Computed values

At the r2SCAN ΔSCF level, the N_i–H_i complex in monoclinic hafnium oxide (space group #14) (charge +2, atom: Hf with 7 O at 2.02 to 2.25 Å, 1 H at 2.38 Å and 1 N at 2.45 Å, 2.4 Å from the defect) (remark: such values missed their lab check, which had only other elements; the frozen core may make Hf's shifts 10 to 20% too large) shows a Hf 4f core-level shift relative to the perfect crystal of 0.74 eV, an initial-state Hf 4f binding-energy shift with respect to the pristine crystal of 0.77 eV and a screening contribution to the Hf 4f binding-energy shift with respect to the pristine crystal of -0.03 eV.